Simulation summary

Within DFT (r2SCAN), Cu6Si2N (space group Fm-3m) (remark: doubtful) is found to have a density of states within about 0.2 eV of the Fermi level of 0.394 states/eV per atom.